First-principles data

Compound & Case & Method & Remark & Result \\
\hline
surface-fluorinated β-Ga$_{2}$O$_{3}$(010), 11.6 F nm⁻² & ligand transfer F* + AlCl2(CH3) → Cl* + AlFCl(CH3), which hands Cl to a top Ga atom (originally bonded to 3 F and 2 O), 1.37 nm² cell & ωB97M-V//r²SCAN+rVV10 & not checked against measurements; the surface is metastable, as it has a lower form & pre-reaction adsorption energy, negative for a bound state -2.55 eV; energy change of reaction, separated reactants to products after desorption -0.63 eV; energy change from the separated reactants to the products as adsorbed, desorption not included -2.54 eV; energy change on desorption of the gaseous product 1.92 eV \\
silanol-terminated SiO$_{2}$(101) in the α-cristobalite structure, α$_{OH}$ = 4.9 OH/nm² (single silanols only) & reaction O-WF5* + AlEt3 → O-WEtF4* + AlEt2F (ligand swap with a co-reactant; following O-H* + WF6 → O-WF5* + HF; the grafted W is bonded to one O of the surface), 1.63 nm² cell & RPBE//r²SCAN+rVV10 & not checked against measurements & adsorption energy prior to reaction, negative for binding -0.03 eV; energy change on going from the separated reactants to the separated products -0.22 eV; reaction energy at the most stable site found, from separated reactants to separated products -0.20 eV; E$_{rxn}$ with the gaseous product still adsorbed, relative to the separated reactants -0.16 eV; ΔE$_{des}$ of the gaseous product -0.06 eV \\
Si(100) 2×1 with both atoms of every dimer bearing one H & etch step (*Si)2(*SiH)SiH + HF(g) → (*Si)2(*SiH)SiF + H2(g) (HF replacing H), 1.18 nm² cell & ωB97M-V//r²SCAN+rVV10 & not checked against measurements & pre-reaction adsorption energy, negative for a bound state -0.21 eV; energy change of reaction, separated reactants to products after desorption -0.94 eV; energy change from the separated reactants to the products as adsorbed, desorption not included -1.01 eV; energy change on desorption of the gaseous product 0.07 eV \\
fluorinated monoclinic HfO2(-111), with 18.3 F per nm² & etch step *HfF5 + HCl(g) → *HfF5-Cl + H (on 1 F) (HCl splitting its H-Cl bond), 1.31 nm² cell & RPBE//r²SCAN+rVV10 & not checked against measurements; the surface is metastable, as it has a lower form & pre-reaction adsorption energy, negative for a bound state 0.27 eV \\
hydrogen-passivated silicon (110) surface outside the reaction site & reaction C2H2(g) → C2H2* (addition to dangling bonds; one C atom bonds to each site) at two top atoms that surface each other across a trough (bare Ge and bare Ge), 1.25 nm² cell & rev-vdW-DF2//r²SCAN+rVV10 & not checked against measurements & adsorption energy prior to reaction, negative for binding -0.15 eV; energy of the product relative to the separated reactants -2.13 eV \\
β-Si$_{3}$N$_{4}$(0001) with a mixed termination of 6.0 NH$_{2}$ nm⁻² and 6.0 NH nm⁻² & etch step (*N)2(*NH)SiCl + HF(g) → (*N)2(*NH)SiF + HCl(g) (HF replacing Cl), 1.50 nm² cell & HSE06-D3(BJ)//r²SCAN+rVV10 with a CCSD(T) cluster correction & not checked against measurements & pre-reaction adsorption energy (negative = favorable) -0.42 eV; ΣE(isolated products) − ΣE(isolated reactants) -0.53 eV; energy of reaction from infinitely separated reactants to surface-bound products prior to desorption -0.89 eV; E$_{des}$ of the gaseous product 0.36 eV \\
hydroxylated (0001) surface of wurtzite-type ZnO, bearing 5.6 bridging OH groups per square nanometre & reaction O-H* + SiMe3(NMe2) → O-SiMe3* + HNMe2 (first ligand exchange), 1.08 nm² cell & r²SCAN+rVV10 & not checked against measurements; a more strongly bound state lies off this path; the polar slab has an unscreened field & adsorption energy prior to reaction, negative for binding -0.80 eV \\
otherwise H-covered 4H-SiC(0001) with bilayer steps & reaction SiF4(g) → SiF3* + F* (dissociative adsorption; SiF3 goes to the C atom and F to the Si atom) at an atom of a step's edge and a top atom bonded to it (bare C and bare Si), 2.62 nm² cell & RPBE//r²SCAN+rVV10 & not checked against measurements & adsorption energy prior to reaction, negative for binding 0.16 eV; energy of the product relative to the separated reactants -1.53 eV \\
Cl/Ge(001)-(2×1), Cl-covered everywhere but the reaction site & reaction Si3H8(g) → Si2H5* + SiH3* (dissociative adsorption) at the two atoms of one dimer (bare Ge and bare Ge), 2.56 nm² cell & rev-vdW-DF2//r²SCAN+rVV10 & not checked against measurements & adsorption energy prior to reaction, negative for binding -0.81 eV; reaction energy relative to the separated reactants, product at the best site found -1.91 eV \\
bare Rh(111) & reaction AlMe3 → AlMe2* + Me* (dissociative adsorption), 0.99 nm² cell & rev-vdW-DF2//r²SCAN+rVV10 & not checked against measurements; its electronic state is in doubt; r2SCAN+rVV10's magnetism here may be an artefact & adsorption energy prior to reaction, negative for binding -2.20 eV; energy of the product relative to the separated reactants -2.23 eV \\
H-covered GaN(0001) surface & reaction SiH4(g) + H* → SiH3* + H2(g) (exchange with a surface group; the molecule's Si atom gives one of its own H atoms to the leaving group, and takes the surface's) at a surface Ga atom, H on three top atoms in four, 1.05 nm² cell & RPBE//r²SCAN+rVV10 & not checked against measurements & adsorption energy prior to reaction, negative for binding -0.03 eV; energy change on going from the separated reactants to the separated products 0.15 eV; E$_{rxn}$ with the gaseous product still adsorbed, relative to the separated reactants 0.19 eV; ΔE$_{des}$ of the gaseous product -0.04 eV \\
OH-terminated anatase TiO$_{2}$(001) with 4.7 terminal OH groups per nm² & reaction (O)2TiCl2* + H2O → (O)2TiCl(OH)* + HCl (co-reactant's ligand exchange; following O-H* + TiCl4 → O-TiCl3* + HCl and then O-H* + O-TiCl3* → (O)2TiCl2* + HCl; the grafted Ti is bonded to two O of the surface), 1.28 nm² cell & r²SCAN+rVV10 & not checked against measurements & adsorption energy prior to reaction, negative for binding -0.77 eV; energy change on going from the separated reactants to the separated products 0.19 eV; E$_{rxn}$ with the gaseous product still adsorbed, relative to the separated reactants -0.20 eV; ΔE$_{des}$ of the gaseous product 0.40 eV \\
hydroxylated α-Al$_{2}$O$_{3}$(0001) surface (15.3 bridging OH nm⁻²) & reaction O-H* + Al(OiPr)3 → O-Al(OiPr)2* + iPrOH (first ligand exchange), 1.37 nm² cell & RPBE//r²SCAN+rVV10 & not checked against measurements & adsorption energy prior to reaction, negative for binding -0.94 eV; reaction energy at the most stable site found, from separated reactants to separated products -0.72 eV \\
HfF$_{4}$(100) with a single HfF$_{4}$ unit added & ligand transfer F* + Hhfac → hfac* + HF, which hands hfac to the added Hf atom (originally bonded to 6 F), 1.52 nm² cell & RPBE//r²SCAN+rVV10 & not checked against measurements & pre-reaction adsorption energy, negative for a bound state -0.01 eV; energy change from the separated reactants to the products as adsorbed, desorption not included 1.20 eV; reaction energy from the separated reactants to the separated products, in the surface's lowest form found 0.07 eV \\